Simulation summary

monoclinic Ba<sub>2</sub>Pt<sub>2</sub>Au<sub>2</sub>BiAsSn<sub>2</sub> (space group Pm) / SOGGA11 / calculated band gap 0.0 eV
orthorhombic Y<sub>4</sub>BSeS<sub>2</sub> (space group Imma), ordering with Imma symmetry, 46% of pairs unlike / PET-MAD-S 1.6 (machine-learned potential) / volume 22 Å³ per atom
monoclinic ordered Si<sub>2.5</sub>Sn<sub>1.5</sub>C (space group Cm), +2% axial strain along [010] at fixed cross-section / r²SCAN / mean distance to the nearest neighbour 2.154 Å
cubic Cu<sub>7</sub>Pb (space group Fm-3m) / SevenNet-0 (machine-learned potential) (remark: without LO-TO splitting) / highest zone-center phonon 211 cm⁻¹
monoclinic ordered Hg<sub>0.4</sub>Zn<sub>0.6</sub>Se<sub>0.6</sub>Te<sub>0.4</sub> (space group Cm) / MACE-MPA-0 (machine-learned potential) / formation energy -0.4 eV per atom
Sn4SeS3 (space group Pm), -3.6% biaxial strain in the (010) plane / N12 / energy relative to the unstrained cell 11.35 meV/atom / mean in-plane stress, positive in tension -2.096 GPa
cubic LuNi<sub>6</sub>Se<sub>8</sub> (space group Fm-3m) / GGA-PBEsol / density of states within about 0.4 eV of the Fermi level 0.742 states/eV per atom / shear modulus (Hill average) 4.20 GPa / Young's modulus (Hill average) 12.36 GPa / elastic constant C11 81.92 GPa / elastic constant C12 74.49 GPa / elastic constant C44 4.55 GPa
monoclinic NaH<sub>3</sub>NBr (space group P2<sub>1</sub>) / MACE-MPA-0+D3(BJ) (machine-learned potential) / formation energy -0.9 eV per atom
rhombohedral Hg<sub>3</sub>Zn<sub>4</sub>Te<sub>7</sub> (space group R3m), -3% (0001) biaxial strain / GW (G0W0@r2SCAN) / calculated smallest direct gap 0.668 eV
monoclinic OsS<sub>2</sub>Br<sub>12</sub> (space group C2/m) / LDA / largest spin moment on one atom 1.237 μB
tetragonal LaCoAl<sub>6</sub> (space group P4/mmm) / GGA-PBEsol / density of states within about 0.2 eV of the Fermi level 0.416 states/eV per atom / shear modulus (Hill average) 54.99 GPa / Young's modulus (Hill average) 137.4 GPa / elastic constant C11 159.4 GPa / elastic constant C12 54.82 GPa / elastic constant C13 58.20 GPa
Ca4Rh2Au2CN (space group I4/mmm) / OFR2 / density of states within about 0.2 eV of the Fermi level 0.271 states/eV per atom